Computed values

* the reaction Ru(EtCp)(dmpd)* → Ru(EtCp)* + dmpd* on Ru(0001) precovered with 5.0 H per nm², 1.59 nm² cell, dmpd: 2,4-dimethylpentadienyl: rev-vdW-DF2 (remark: this method missed its lab check on clean surfaces' barriers; the search may have missed a lower arrangement of the layer; DFT didn't follow the whole path) transition-state energy relative to the adsorbed reactant 0.70 eV
* surface decomposition of Mo(CH2CHCH)* to Mo* + CH2CHCH* over Mo(110): optB88-vdW//rev-vdW-DF2 (remark: the same calculation in rev-vdW-DF2 missed its lab check) transition-state energy relative to the adsorbed reactant 0.31 eV